Cleavage through a sheet of Ag on Al sites in the (111) plane of cubic Al (aluminum) in Fm-3m (3.63 Ag per nm² or 1 per 4 primitive cells of the plane, neutral cell, cut between atomic planes 2.30 Å apart) was studied in RPBE on rescaled r2SCAN geometries (remark: the same calculation in r2SCAN missed its lab check), where its change in relaxed ideal work of fracture per Ag atom (energy at the new surface minus that in the bulk, negative if embrittling) equals -0.32 eV and its relative change in relaxed work of separation with respect to the pure crystal equals -12.0 %.